First-principles data

Formula  Space group  Theory  Result
tetragonal MgNbVO6  P4_2nm  r²SCAN  average Bader volume of Mg 4.6 Å3; average Bader volume of Nb 8.9 Å3; average Bader volume of V 6.2 Å3; average Bader volume of O 12.7 Å3
rhombohedral MgZn3Sb3  R-3  r²SCAN  average Bader volume of Mg 7.5 Å3; average Bader volume of Zn 16.8 Å3; average Bader volume of Sb 37.6 Å3
cubic ScAgAuGa  F-43m  r²SCAN  average Bader volume of Sc 10.7 Å3; average Bader volume of Ag 19.6 Å3; average Bader volume of Au 24.0 Å3; average Bader volume of Ga 15.9 Å3
C14H19NO4  P-1  r2SCAN+rVV10  average Bader volume of C 9.1 Å3; average Bader volume of H 6.4 Å3; average Bader volume of O 14.0 Å3; average Bader volume of N 8.1 Å3